Computed values

Ca2Y2AgAuTe6 (space group Amm2) by DFT (LDA) (remark: doubtful: it includes the strain energy of another functional's geometry) → ΔH_mix relative to CaYAgTe3 (Cmcm) and CaYAuTe3 (Cmcm) -0.331 meV atom⁻¹